Simulation summary

Formula & System & Functional & Remark & ⁶⁷Zn NMR quadrupolar coupling parameter C_Q [MHz] \\
\hline
amorphous InGaZnO₄ & Zn atom (bonded to 4 O; 2.61 Å from the defect) at interstitial H (charge -1; as a hydroxyl; nearest metals Zn at 2.4 Å, Zn at 2.6 Å, In at 2.8 Å, In at 2.8 Å and In at 2.9 Å) & LAK on r2SCAN geometries & such values missed their lab check; a learned potential made the glass; it may ionize in a larger cell; metals trap two of the electrons, and in HSE06 such forms are almost never as stable as charge +1 & 20.7 \\